Within r²SCAN+rVV10, MoCl5 adsorbed on a full inhibitor layer of tris(dimethylamino)(methyl)silane (bound by SiMe(NMe2)3 + H* → SiC5H15N2* + C2H7N; 1.4 per nm²), less one molecule per cell, on non-crystalline SiO2 with 4.1 surface OH groups per square nanometer (supercell area of 1.45 nm²) (remark: one patch of a glass that a learned potential made; the slab has a lower form) is found to have a shortest distance from the molecule's Cl to the surface's H of 2.02 Å, a shortest distance from the molecule's Mo to the surface's O of 2.34 Å, a height of the precursor's Mo above the undisturbed layer's top heavy atom of -1.8 Å and a net Bader charge of the adsorbed molecule of -0.22 e. MoCl5 adsorbed on a full inhibitor layer of acetic acid (bound by AcOH + OH* → C2H3O2* + H2O; 6.7 per nm²), less one molecule per cell, on non-crystalline HfO2 with 6.7 surface OH groups per square nanometer (supercell area of 1.19 nm²) was studied in r²SCAN+rVV10 (remark: one patch of a glass that a learned potential made), where its shortest distance from the molecule's Cl to the surface's H equals 2.35 Å, its shortest distance from the molecule's Mo to an inhibitor's O equals 1.99 Å, its height of the precursor's Mo above the undisturbed layer's top heavy atom equals 1.0 Å and its net Bader charge of the adsorbed molecule equals -0.25 e. HfCl4 adsorbed on a full inhibitor layer of CF3COOH (bound by CF3COOH + NH2* → C2O2F3* + NH3; 3.4 per nm²) on a-Si3N4 with 4.3 NH2/nm² and 4.3 NH/nm² (supercell area of 1.16 nm²) was studied in r²SCAN+rVV10 (remark: one patch of a glass that a learned potential made; the slab has a lower form), where its shortest distance from the molecule's Cl to the surface's H equals 2.16 Å, its shortest distance from the molecule's Hf to the surface's N equals 2.39 Å, its shortest distance from the molecule's Hf to an inhibitor's O equals 2.22 Å, its height of the precursor's Hf above the undisturbed layer's top heavy atom equals -1.8 Å and its net Bader charge of the adsorbed molecule equals -0.03 e. MoO2Cl2 adsorbed on a full inhibitor layer of hexanethiol (bound by HexSH + OH* → C6H13S* + H2O; 4.5 per nm²), less one molecule per cell, on amorphous Al2O3 with 7.2 OH per nm² (1.11 nm² cell) was studied in r²SCAN+rVV10 (remark: one patch of a glass that a learned potential made; the slab has a lower form), where its shortest distance from the molecule's Cl to the surface's H equals 2.53 Å, its height of the precursor's Mo above the undisturbed layer's top heavy atom equals -3.5 Å and its net Bader charge of the adsorbed molecule equals -0.09 e.